{"compound": "Pb2SbNbO6", "space_group": "Pmm2", "system": "on the lattice of Pb2SbVO6", "method": "DFT (PBE)", "remark": "doubtful: a control may not isolate what it is meant to, or may not be quite as described", "calculated bandgap energy [eV]": 1.51}
{"compound": "WMoSe3Te", "space_group": "#156", "method": "HSE06@PBE", "remark": "doubtful: the step to a band edge, which was taken from another method's bands, may not hold here", "calculated bandgap energy [eV]": 0.96}
{"compound": "Au5Ag2", "space_group": "#166", "system": "biaxial ε∥ = +0.75%, (0001) plane", "method": "DFT (PBEsol)", "calculated bandgap energy [eV]": 0.00}
{"compound": "MgBeS4", "space_group": "#14", "method": "HSE06@PBE", "calculated bandgap energy [eV]": 3.07}